Simulation summary

Formula; Symmetry; Method; Result
LaCoTeO6; P312, trigonal; r²SCAN+U; "electron effective mass in the ab plane 3.1 m₀; m_e*[001] 13 m₀"
ordered Mg0.75Cd0.25Cl2; R-3m, rhombohedral; r²SCAN+rVV10; m_e* 0.50 m₀
CaEu2Cu2O6; C2/c; r²SCAN+U; "Bader volume averaged over Ca sites 11.3 Å³; Bader volume averaged over Eu sites 14.7 Å³; Bader volume averaged over Cu sites 10.2 Å³; Bader volume averaged over O sites 12.7 Å³"
RbSeO3F; Pnma; r2SCAN; "ΔE_hull 0.0 meV atom⁻¹; cohesive energy E_c 3.54 eV/atom; crystallographic density D_x 3.61 g cm⁻³"
NaBaP3O9·3H2O; P-1, triclinic; r2SCAN; energy separation between the two highest valence bands 0.01 eV
Sc8CTe3Se3; R-3m, rhombohedral; r2SCAN; "ε_1 at 633 nm -0.40; absorptive part ε_2 of the complex permittivity for 633 nm light 7.5"
PdZn2; Cmcm, orthorhombic; r2SCAN; ρλ figure of merit along the worst transport axis 14.6 ×10⁻¹⁶ Ω m²
CsNaSr2Cl6; R3, rhombohedral; r²SCAN+rVV10 shifted to the HSE06 gap; "direct absorption edge (α = 1 μm⁻¹) 6.58 eV; theoretical onset energy in excess of the band gap E_g 0.13 eV; direct absorption edge (α = 10 μm⁻¹) 7.57 eV; direct absorption coefficient at 589 nm 0.00 per μm; photovoltaic efficiency limit of a 0.5 μm film from direct optical transitions 0.0 %"